{"formula": "RuIrSb2", "sg": "P21/c", "xc": "r²SCAN", "density [g/cm³]": 11.91, "energy above competing phases [meV/atom]": 101, "cohesive energy [eV/atom]": 4.83, "states at Fermi level [per eV per atom]": 0.19}
{"formula": "HfN2Y", "sg": "R-3m, No. 166", "xc": "r²SCAN", "density [g/cm³]": 9.52, "energy above competing phases [meV/atom]": -17, "cohesive energy [eV/atom]": 6.99, "states at Fermi level [per eV per atom]": 0.21}
{"formula": "TaTc2As", "sg": "Fm-3m", "xc": "r²SCAN", "density [g/cm³]": 12.57, "cohesive energy [eV/atom]": 6.08, "states at Fermi level [per eV per atom]": 0.203}
{"formula": "I2SZr2", "sg": "R-3m, No. 166", "xc": "r²SCAN+rVV10", "density [g/cm³]": 5.82, "energy above competing phases [meV/atom]": 66, "cohesive energy [eV/atom]": 4.91, "states at Fermi level [per eV per atom]": 0.35}
{"formula": "half-Heusler AsIrTi", "xc": "r²SCAN+rVV10", "density [g/cm³]": 10.27, "energy above competing phases [meV/atom]": -59, "cohesive energy [eV/atom]": 6.14}
{"formula": "CCd3NSc3", "sg": "P3m1, No. 156", "xc": "r²SCAN+rVV10", "density [g/cm³]": 6.03, "energy above competing phases [meV/atom]": 12, "cohesive energy [eV/atom]": 4.48, "states at Fermi level [per eV per atom]": 0.48}
{"formula": "CeCl6Rb2", "sg": "Fm-3m, No. 225", "xc": "r²SCAN+rVV10", "density [g/cm³]": 3.20, "energy above competing phases [meV/atom]": 11, "cohesive energy [eV/atom]": 3.90}
{"formula": "RbB3O5", "sg": "C2/c", "xc": "r²SCAN", "density [g/cm³]": 3.37, "energy above competing phases [meV/atom]": 11, "cohesive energy [eV/atom]": 6.30}